Computed values

Within r2SCAN+U+V (U and V by linear response), Ca2FeO3Cl in P4/nmm (element: Fe) is found to have a largest moment of an atom by r2SCAN+U+V of 3.81 μB.

NaSrVF6 in P212121 (element: V) was studied in r2SCAN+U+V (U and V by linear response), where its largest moment of an atom by r2SCAN+U+V equals 1.53 μB.

CuMnVO4 in Cmcm (element: Mn) was studied in r2SCAN+U+V (U and V by linear response), where its largest moment of an atom by r2SCAN+U+V equals 4.28 μB.